DFT (r2SCAN) gives KSrPO4 [Pnma, #62] an E_above_hull of 0.0 meV per atom, a cohesion energy of 5.39 eV atom⁻¹ and a mass per unit volume of 3.75 g/cm³.
DFT (r2SCAN) predicts that LiAlSe2 [Pna21, #33] has an E_above_hull of 0.0 meV per atom, a cohesion energy of 3.82 eV atom⁻¹ and a mass per unit volume of 3.42 g/cm³.
DFT (r2SCAN) predicts that K2MgMo2O8·2H2O [P-1] has an E_above_hull of 0.0 meV per atom, a cohesion energy of 4.74 eV atom⁻¹ and a mass per unit volume of 3.05 g/cm³. Experimentally, it has a density of 3.037 g/cm³ (triclinic, X-ray density, X-ray powder diffraction).
DFT (r2SCAN) gives La5YN6 [C2/m] an E_above_hull of 36 meV per atom, a cohesion energy of 5.94 eV atom⁻¹ and a mass per unit volume of 6.68 g/cm³.